DFT results

* La₃CuSnS₇ [P6₃]: TASK theoretical widest gap near the Fermi level 2.408 eV, theoretical gap between filled and empty levels 2.408 eV